{"compound": "3C-silicon carbide", "system": "B–H complex (B_Si–H_i), 3C polytype, charge 0, C3v symmetry, local vibrational mode: the highest of 2, mainly a stretch of C-H", "method": "r²SCAN", "remark": "the neighbours' giving way would lower it by roughly 1%", "anharmonic fundamental wavenumber (along this mode alone) [cm-1]": 3007, "anharmonic first-overtone wavenumber [cm-1]": 5952, "anharmonic fundamental wavenumber (with D in place of H) [cm-1]": 2207, "anharmonic H/D wavenumber ratio": 1.362, "anharmonic change of the wavenumber (from the harmonic one) [%]": -2.6}
{"compound": "2H-molybdenum disulphide", "system": "Ti–H complex (Ti_Mo–H_i), 2H polytype, at the measured lattice, charge -1, Cs symmetry, local vibrational mode: the highest of 3, mainly a stretch of S-H", "method": "r²SCAN", "remark": "the structure may be metastable in r2SCAN", "anharmonic fundamental wavenumber (along this mode alone) [cm-1]": 2392, "anharmonic first-overtone wavenumber [cm-1]": 4638, "anharmonic fundamental wavenumber (with D in place of H) [cm-1]": 1746, "anharmonic H/D wavenumber ratio": 1.370, "anharmonic change of the wavenumber (from the harmonic one) [%]": -5.5}
{"compound": "ferroelectric orthorhombic hafnia", "system": "Y–H complex (Y_Hf–H_i), charge 0, C1 symmetry, local vibrational mode: the highest of 2, mainly a stretch of O-H", "method": "r²SCAN", "anharmonic fundamental wavenumber (along this mode alone) [cm-1]": 3405, "anharmonic first-overtone wavenumber [cm-1]": 6617, "anharmonic fundamental wavenumber (with D in place of H) [cm-1]": 2512, "anharmonic H/D wavenumber ratio": 1.355, "anharmonic change of the wavenumber (from the harmonic one) [%]": -5.1}
{"compound": "theta-Al2O3", "space_group": "C2/m", "system": "Si on Al's site next to interstitial H, charge 0, C1 symmetry, local vibrational mode: the highest of 3, mainly a stretch of Si-H", "method": "r²SCAN", "remark": "the neighbours' giving way would lower it by roughly 1%", "anharmonic fundamental wavenumber (along this mode alone) [cm-1]": 2191, "anharmonic first-overtone wavenumber [cm-1]": 4349, "anharmonic fundamental wavenumber (with D in place of H) [cm-1]": 1576, "anharmonic H/D wavenumber ratio": 1.391, "anharmonic change of the wavenumber (from the harmonic one) [%]": -1.5}